Calculated properties

GaIn2Sb3 [Cmc21, orthorhombic] by DFT (PBE) => density 5.380 g cm⁻³, ⟨dNN⟩ 2.751 Å, a-axis length 13.73 Å, b-axis length 7.932 Å, lattice constant c 7.534 Å, ⟨dNN⟩ (Sb site, 4-fold coordination) 2.813 Å